Calculated properties

tetragonal MnFeGa (I4mm) by PBEsol (remark: doubtful) → DOS near E_F (about ±0.4 eV) 0.872 states/eV per atom, spin polarisation of the electronic states near the Fermi level 11.27 %, highest spin magnetic moment among all atomic sites 0.765 μ_B
BaAgSi, (11-20) film, about 11 Å thick (on the ordered crystal's own axes) by HSE06 → DOS near E_F (about ±0.2 eV) 0.665 states/eV per atom
triclinic Sr3LaTa2Fe2O12 (P1), F_O (site 3 of 12), 4.17% F by r²SCAN+rVV10 → DOS near E_F (about ±0.4 eV) 0.136 states/eV per atom, spin polarisation of the electronic states near the Fermi level -100 %, M_tot per cell 17 μ_B, highest spin magnetic moment among all atomic sites 3.759 μ_B
tetragonal Ti4AuAg (P4/mmm) by PBEsol → atomic volume 16.6 Å^3/atom
Cd2GeAs4 (Pnma) by mBEEF (remark: doubtful: it includes the strain energy of another functional's geometry) → E_f -0.14 eV per atom
trigonal IrCo4Ag3 (P3m1) by HSE06 (remark: doubtful: it includes the strain energy of another functional's geometry) → E_f 0.06 eV per atom
Ga4Al2AsSb5 (P1), neutral Sb-on-Al antisite (site 2 of 2), 36-atom cell by PBEsol → calculated energy gap between occupied and unoccupied states 0.000 eV
body-centered cubic V(001) surface, 8.9 Å film by r²SCAN+rVV10 (remark: doubtful: it includes the strain energy of another functional's geometry) → specific surface energy 2.83 J/m²; vs measured: V (bcc, Im-3m): mean surface energy = 2.5 J/m²
tetragonal Zr2CrZn (P4/mmm), Ti_Cr, 1 in 8 by PET-OMat-S (machine-learned potential) → substitution energy -0.15 eV
orthorhombic V4AlC2 (Cmcm), B_C, 1 in 12 by r²SCAN+SOC → DOS near E_F (about ±0.4 eV) 0.586 states/eV per atom
cubic CePtBi (F-43m) by MS1 → DOS near E_F (about ±0.2 eV) 0.323 states/eV per atom, Fermi-surface average of v_F 0.974 10⁵ m/s, spin polarisation of the electronic states near the Fermi level 94.74 %, highest spin magnetic moment among all atomic sites 0.856 μ_B
LaNiCu2 (R3m), neutral Cu-on-Ni antisite, 32-atom cell by vdW-DF-C09 → DOS near E_F (about ±0.4 eV) 0.603 states/eV per atom